1. rhombohedral C$_{2}$Hf$_{2}$Ti [R$\bar{3}$m]: HSEsol computed band gap 0.0 eV